Calculated properties

compound & symmetry & method & result \\
\hline
MoNi14Pt & Amm2 & r2SCAN & plasma energy 3.16 eV; root-mean-square Fermi velocity 2.01 ×10⁵ m/s; ρλ 12.2 ×10⁻¹⁶ Ω m²; smallest principal plasma frequency 2.26 eV; highest plasma frequency ωp in any direction 3.62 eV; product of resistivity and electron mean free path along the most favourable axis 9.26 ×10⁻¹⁶ Ω m² \\
orthorhombic LiNiPtO4 & Imma & r²SCAN+U & effective mass of electrons along the crystallographic a axis 0.77 m₀; electron effective mass me* along the b direction 1.9 m₀; electron effective mass along the c axis 14 m₀ \\
trigonal calcium subnitride & P-3m1 & r²SCAN+rVV10 & ρλ along the worst axis 303 ×10⁻¹⁶ Ω m² \\
orthorhombic Y6Ni2In & Immm & r2SCAN & elastic stiffness C11 93.1 GPa; elastic stiffness C12 39.0 GPa; elastic stiffness C13 48.0 GPa; elastic stiffness C22 95.7 GPa; elastic stiffness C23 36.8 GPa; elastic stiffness C33 98.4 GPa \\
tetragonal ordered Hf0.5Zr0.5Bi2 & I422 & r²SCAN+rVV10 & ρλ along the worst axis 62.4 ×10⁻¹⁶ Ω m² \\
monoclinic NpBr6Cl & C2/m & r²SCAN+rVV10 & Np 6d PDOS per atom integrated over occupied states 2.4; Np 5f PDOS per atom integrated over occupied states 3.9; VBM-referenced center of mass of the occupied Np 5f partial DOS -1.16 eV; Br 4p PDOS per atom integrated over occupied states 5.1; VBM-referenced center of mass of the occupied Br 4p partial DOS -1.74 eV; Cl 3p PDOS per atom integrated over occupied states 5.2 \\
rhombohedral Y8CuTe4Se3 & R-3m & r²SCAN+rVV10 & mean Bader basin volume V_Bader of Y 16.8 Å³; mean Bader basin volume V_Bader of Cu 32.1 Å³; mean Bader basin volume V_Bader of Te 39.9 Å³; mean Bader basin volume V_Bader of Se 32.3 Å³ \\
rhombohedral NaScPo2 & R-3m & r²SCAN+rVV10 shifted to the HSE06 gap & ordinary index no at 589 nm (E ⊥ c) 4.03; c-axis refractive index at 589 nm 3.18 \\
triclinic Sr2(Se2O5)(SeO3) & P-1 & r2SCAN & mean Bader basin volume V_Bader of Sr 16.9 Å³; mean Bader basin volume V_Bader of Se 17.5 Å³; mean Bader basin volume V_Bader of O 16.5 Å³ \\
triclinic Tl2MnScO6 & P1 & r2SCAN & formation energy from the elements -1.8 eV per atom \\
Ca4Au3Ge & Pmm2 & r2SCAN & calculated band gap with SOC 0.00 eV \\
trigonal Rb3KMn2Cl9 & P-3m1 & HSE06 & maximum magnitude of the atomic-sphere moment μ(Mn) 4.17 μ_B \\